Computed values

According to hybrid DFT (HSE06), the (1 1 0) surface plane of La2Ni2Au [Cmmm, orthorhombic] (slab thickness = 11.3 Å) has a work function of 2.59 eV. According to HISS, the (1 0 0) surface plane of CoPt2 [I4/mmm, tetragonal] (slab thickness = 5.4 Å) has a work function of 5.27 eV. According to rVV10, the (1 1 0) surface plane of Sc5CN4 [I4/m, tetragonal] (slab thickness = 10.1 Å) has a work function of 3.91 eV. At the WC level, the (100) surface of Mg8Bi [I4/mmm] (9.7 Å film) shows a work function of 2.99 eV. At the rev-vdW-DF2 level, the (001) surface of YZn2Ge2 [Cmcm] (7.9 Å film) shows a work function of 4.13 eV. According to DFT (r2SCAN), the (10-10) surface plane of AuIn [P6_3/mmc, hexagonal] (slab thickness = 11.2 Å) has a work function of 4.08 eV. According to HSEsol, the (0001) surface plane of tin sesquiselenide [R-3c, rhombohedral] (slab thickness = 9.7 Å) (remark: doubtful: this k-mesh is coarse for a metal) has a work function of 4.83 eV. At the DFT (PBEsol) level, the (10-10) surface plane of Ca3PdIn3Ge2 [P-62m, hexagonal] (slab thickness = 12.6 Å) shows a work function of 3.27 eV.